Within r2SCAN+rVV10, strontium fluoride (110)/tin dioxide (110), lattice match 2 is found to have a work of separation W_sep of 1.05 J m⁻², a shortest interatomic distance across the interface of 2.02 Å and an interface dipole potential step ΔV of -2.52 eV.
Within r2SCAN+rVV10, niobium(100)/strontium oxide (100) (remark: this method failed a lab check: work of separation) is found to have a work of separation W_sep of 1.41 J m⁻².
Within HSE06 + SOC, In0.5Al0.3125Ga0.1875As/AlAs on In0.375Al0.625As(110) is found to have a conduction band offset of AlAs with respect to In0.5Al0.3125Ga0.1875As of 0.377 eV, a valence band offset of In0.5Al0.3125Ga0.1875As with respect to AlAs of 0.314 eV, a calculated bandgap of In0.5Al0.3125Ga0.1875As of 1.17 eV and a calculated bandgap of AlAs of 1.86 eV.
magnesium antimonide (0001)/MgBe2N2(0001) was studied in r2SCAN+rVV10, where its work of separation W_sep equals 0.602 J m⁻², its shortest interatomic distance across the interface equals 2.24 Å and its interface dipole potential step ΔV equals 0.0868 eV.
amorphous SiO2/HfO2 with an oxide layer of 75% Ba and 25% Tl was studied in DFT (r2SCAN) (remark: a learned potential made the glass), where its gate threshold voltage shift equals -1.21 V, its thickness increase equals 2.99 Å and its (E − E_crystalline oxide) per cation equals -1.21 eV.
Within r2SCAN+rVV10, Bi3Se4(0001)/rhombohedral alumina(0001) (remark: this method failed a lab check: work of separation) is found to have a work of separation W_sep of 0.481 J m⁻².
Fm-3m Rb2Se(110) on Pm-3m CsPbCl3(110) was studied in r2SCAN+rVV10, where its work of separation W_sep equals 0.691 J m⁻², its shortest interatomic distance across the interface equals 2.76 Å and its interface dipole potential step ΔV equals -1.18 eV.
Within r2SCAN with HSE06 band edges, the dysprosium/beryllium telluride (110) contact (remark: this method failed a lab check: a barrier's change between two contacts on one III–V crystal; this method failed a lab check: a barrier's change between two nitrides or other such compounds on Si or Ge; 4f levels left out) is found to have an electron injection barrier of 0.365 eV and a hole injection barrier of 2.04 eV.
Within r2SCAN+rVV10, tin diselenide (0001)/lanthanum vanadate (010) is found to have a work of separation W_sep of 0.291 J m⁻², a shortest interatomic distance across the interface of 2.88 Å and an interface dipole potential step ΔV of -0.0411 eV.
Within r2SCAN with HSE06 band edges, the molybdenum disilicide/indium arsenide (110) contact (remark: this method failed a lab check: a barrier's change between two contacts on one III–V crystal; this method failed a lab check: a barrier's change between two nitrides or other such compounds on Si or Ge) is found to have an electron injection barrier of -0.574 eV and a hole injection barrier of 0.823 eV.
gallium phosphide (110)/gadolinium tantalate (001) was studied in r2SCAN+rVV10, where its work of separation W_sep equals 0.768 J m⁻², its shortest interatomic distance across the interface equals 1.92 Å and its interface dipole potential step ΔV equals 0.757 eV.
Within DFT (r2SCAN), ZrH3 (Pm-3n, #223) is found to have a ΔEf of -0.40 eV per atom.
discandium carbide (0001)/magnesium oxide (100) was studied in r2SCAN+rVV10, where its shortest interatomic distance across the interface equals 2.43 Å and its interface dipole potential step ΔV equals 3.51 eV.
the beryllium/zinc sulfide (110) contact was studied in r2SCAN with HSE06 band edges (remark: this method failed a lab check: a barrier's change between two contacts on one III–V crystal; this method failed a lab check: a barrier's change between two nitrides or other such compounds on Si or Ge), where its electron injection barrier equals 1.03 eV and its hole injection barrier equals 2.32 eV.
yttrium scandate (100)/gallium phosphide (110) was studied in r2SCAN+rVV10, where its work of separation W_sep equals 1.39 J m⁻², its shortest interatomic distance across the interface equals 1.93 Å and its interface dipole potential step ΔV equals -1.34 eV.
Within r2SCAN+rVV10, potassium niobate (010)/barium stannate (110), lattice match 2 is found to have a work of separation W_sep of 2.84 J m⁻², a shortest interatomic distance across the interface of 2.02 Å and an interface dipole potential step ΔV of 0.114 eV.
magnesium bromide (0001)/ceria(111) was studied in r2SCAN+rVV10 with HSE06 band edges, where its valence band offset of MgBr2 with respect to CeO2 equals -1.12 eV and its conduction band offset of MgBr2 with respect to CeO2 equals 0.860 eV.
amorphous Si0.7Al0.3O1.85 on GaN was studied in DFT (r2SCAN) (remark: a learned potential made the glass), where its density of the dielectric equals 2.29 g/cc and its relative permittivity of the insulating film at optical frequencies equals 2.20.
Within r2SCAN+rVV10, lead metaantimonate (10-12)/zinc thiogallate (100) is found to have a work of separation W_sep of 0.779 J m⁻², a shortest interatomic distance across the interface of 1.88 Å and an interface dipole potential step ΔV of -0.693 eV.
Within r2SCAN+rVV10 with HSE06 band edges, Pnma LaAsTe(101) on Fm-3m BaS(100) is found to have a valence band offset of LaAsTe with respect to BaS of 1.56 eV and a conduction band offset of LaAsTe with respect to BaS of -1.05 eV.
Within r2SCAN+rVV10, bilayer MoTe2 (remark: this method failed a lab check: work of separation) is found to have an ideal work of separation of 0.359 J m⁻².
Fe(110) on YVO4(100) (zircon structure) was studied in r2SCAN+rVV10 (remark: this method failed a lab check: a work of adhesion's change between two substrates), where its work of separation W_sep equals 1.35 J m⁻², its work of adhesion (limited to the metal's work of cohesion) equals 1.35 J m⁻² and its contact angle (CA) equals 122 deg.
Within r2SCAN+rVV10 with HSE06 band edges, ZrS2 on MoTeSe (remark: this method failed a lab check: barrier for holes) is found to have a valence band offset of MoTeSe with respect to ZrS2 of 1.13 eV.
ferroelectric orthorhombic hafnium oxide (100) with a ScNi2(100) overlayer was studied in r2SCAN+rVV10 with HSE06 band edges (remark: this method failed a lab check: a barrier's change between two metals on one substrate), where its electron injection barrier equals 1.61 eV and its hole injection barrier equals 4.43 eV.
the sodium antimonate/lead titanate heterojunction on a (001) LaAl0.75Ga0.25O3 substrate was studied in a dielectric-dependent hybrid + SOC, where its valence band offset of NaSbO3 with respect to PbTiO3 equals -2.46 eV, its calculated bandgap of NaSbO3 equals 3.94 eV and its calculated bandgap of PbTiO3 equals 2.16 eV.
Within r2SCAN+rVV10 with HSE06's edges, InZrTe (P4/nmm, #129) (partner: SrTiO3(001)) is found to have an n-type Schottky barrier height on SrTiO3(001) (r2SCAN+rVV10 with HSE06 band edges) of 1.86 eV and a ΦBp at the SrTiO3(001) interface (r2SCAN+rVV10, HSE06 band edges) of 1.49 eV.
strontium chloride (111)/Li2CeP2(0001) was studied in r2SCAN+rVV10 with HSE06 band edges, where its valence band offset of SrCl2 with respect to Li2CeP2 equals -4.13 eV and its conduction band offset of SrCl2 with respect to Li2CeP2 equals 1.08 eV.
Within r2SCAN+rVV10 with HSE06 band edges, potassium telluride (110)/Ca3BiN(110) is found to have a valence band offset of K2Te with respect to Ca3BiN of -2.70 eV and a conduction band offset of K2Te with respect to Ca3BiN of -0.623 eV.
I4/mcm V5Si3(100) on P42/mnm SnO2(100) was studied in r2SCAN+rVV10, where its shortest interatomic distance across the interface equals 1.79 Å and its interface dipole potential step ΔV equals -2.33 eV.
Within r2SCAN+rVV10, tetragonal molybdenum dioxide (001)/rhombohedral alumina(01-12), lattice match 4 (remark: this method failed a lab check: work of separation) is found to have a work of separation W_sep of 2.89 J m⁻².
Within r2SCAN+rVV10, magnesium chloride (0001)/zirconium(IV) nitride (100) is found to have a work of separation W_sep of 0.276 J m⁻², a shortest interatomic distance across the interface of 2.98 Å and an interface dipole potential step ΔV of -0.558 eV.
Within r2SCAN+rVV10, Fm-3m TiN(100) on Pnnm NiSb2(101) is found to have a work of separation W_sep of 0.961 J m⁻², a shortest interatomic distance across the interface of 2.91 Å and a ΔΦ (TiN relative to NiSb2) of -1.91 eV.